Computed values

We ran rev-vdW-DF2//r2SCAN+rVV10 on the etch step (*Si)Si(OH)3 + H2O(g) + H2O(g) → *SiH + H2O(g) + Si(OH)4(g) (H2O breaking the last Si-Si back bond, with a second H2O as the proton's relay; once the site has reacted with 2 H2O) on Si(110) surface with each topmost Si atom bonded to one H atom (simulation box with 1.25 nm² in-plane area) (remark: r2SCAN+rVV10 missed its lab check on barriers; a lower path may exist; in some methods the barrier is that of a needless saddle; the relay never takes the proton) and found that its intrinsic activation barrier (referenced to the adsorbed reactants) is 1.31 eV, its transition-state energy relative to the separated reactants is 0.31 eV and its overall energy barrier (largest increase from any state to a subsequent one, including desorption) is 1.31 eV.